r2SCAN meta-GGA gives orthorhombic Ba₃MgTe₄ (Pnma) a crystal density of 4.76 g/cm^3, a signed distance to the hull of all other phases (positive above) of 75 meV per atom and an energy of cohesion of 3.89 eV atom⁻¹.
r2SCAN meta-GGA predicts that orthorhombic SrMg₂Pt (Cmcm) has a crystal density of 5.52 g/cm^3, a signed distance to the hull of all other phases (positive above) of -20 meV per atom, an energy of cohesion of 3.37 eV atom⁻¹ and a density of states at the Fermi level of 0.54 per eV per atom.
r2SCAN meta-GGA predicts that Li3Te2 (C2) has a crystal density of 3.73 g/cm^3, a signed distance to the hull of all other phases (positive above) of 20 meV per atom and an energy of cohesion of 2.91 eV atom⁻¹.
r²SCAN+rVV10 predicts that rhombohedral VBS₃ (R-3) has a crystal density of 3.05 g/cm^3 and an energy of cohesion of 4.91 eV atom⁻¹.
r2SCAN meta-GGA gives cubic Sc₄FeGa₁₂ (Im-3m) a crystal density of 6.27 g/cm^3, a signed distance to the hull of all other phases (positive above) of 15 meV per atom, an energy of cohesion of 3.70 eV atom⁻¹ and a density of states at the Fermi level of 0.31 per eV per atom.
r²SCAN+rVV10 gives orthorhombic Bi₂TeS₂ (Pnma) a crystal density of 7.04 g/cm^3 and an energy of cohesion of 3.12 eV atom⁻¹.
r2SCAN meta-GGA gives BaNb5O8 (P4/m) a crystal density of 6.71 g/cm^3, a signed distance to the hull of all other phases (positive above) of -3 meV per atom, an energy of cohesion of 6.79 eV atom⁻¹ and a density of states at the Fermi level of 0.13 per eV per atom.
r2SCAN meta-GGA predicts that orthorhombic LaMgSi₂ (Cmcm) has a crystal density of 4.21 g/cm^3, a signed distance to the hull of all other phases (positive above) of 38 meV per atom, an energy of cohesion of 4.33 eV atom⁻¹ and a density of states at the Fermi level of 0.46 per eV per atom.